rutile SnO₂, Ir_Sn defect, charge +1, spin 1, about D2h symmetry, nucleus: Sn with 6 O at 2.06 to 2.12 Å, 3.73 Å from the atom with the most spin, mean of 4 alike; DD-PBE0 on HSE06 geometries (remark: the isotropic part lacks core polarization); isotropic ¹¹⁹Sn hyperfine coupling a 14.0 MHz; axial ¹¹⁹Sn hyperfine coupling b (A∥ = a + 2b) 0.39 MHz